DFT results

Within r2SCAN, Sc2Cu3Zn in P63/mmc is found to have a color coordinate L* of 81, an a* of -5, a b* coordinate in CIELAB colour space of 8 and a C* value in CIELAB color space of 10.

Within r2SCAN, AlGa2Pd8 in Immm is found to have a color coordinate L* of 82, an a* of -1, a b* coordinate in CIELAB colour space of 1 and a C* value in CIELAB color space of 1.

Within r2SCAN+rVV10, BaPb2As2 in R-3m is found to have a color coordinate L* of 73, an a* of 0.00, a b* coordinate in CIELAB colour space of -6 and a C* value in CIELAB color space of 6.

Mg2CuGeSe4 in I-42m was studied in r2SCAN+rVV10, where its color coordinate L* equals 55, its a* equals -1, its b* coordinate in CIELAB colour space equals 6 and its C* value in CIELAB color space equals 6.